Calculated properties

Task: estimate the r²SCAN result for monoclinic Na2AgF4 in P21/c.
Answer: bulk elastic modulus 46 GPa

Q: What does r²SCAN+rVV10 give for triclinic C18H20N2O4S2 in P-1?
A: The bulk elastic modulus is 16 GPa.

Q: What does r²SCAN give for orthorhombic LaRh2P in Cmmm?
A: The bulk elastic modulus is 148 GPa.

Task: estimate the r²SCAN result for orthorhombic Ca6AuGa5 in Cmmm.
Answer: bulk elastic modulus 44 GPa

Q: What does r²SCAN give for hexagonal HfTa6Sn6 in P6/mmm?
A: The bulk elastic modulus is 129 GPa.

Task: estimate the r²SCAN result for orthorhombic Sc2MnFeGe2 in Ibam.
Answer: bulk elastic modulus 96 GPa

Q: What does r²SCAN give for hexagonal NaHg2O2I in P6222?
A: The bulk elastic modulus is 38 GPa.

Q: What does r²SCAN give for triclinic BaH2SiP4O14 in P-1?
A: The bulk elastic modulus is 58 GPa.